{"formula": "AlN2Sc", "sg": "P4/mmm", "case": "pressure: 4.5 GPa", "xc": "DFT-HSE06", "calculated minimum direct energy gap [eV]": 1.780}
{"formula": "Ca2SnSe2S", "sg": "Imm2", "case": "+2.25% biaxial strain in the (001) plane", "xc": "DFT-HSE06", "calculated minimum direct energy gap [eV]": 1.899}